PET-OMat-S (machine-learned potential) gives Ti2IrGe2 [P4/mnc, No. 128] a Hill shear modulus of 72.91 GPa, an E_VRH of 187.7 GPa, an elastic stiffness constant C11 of 274.9 GPa, an elastic stiffness constant C12 of 119.7 GPa, an elastic stiffness constant C13 of 103.6 GPa and an elastic stiffness constant C33 of 167.2 GPa.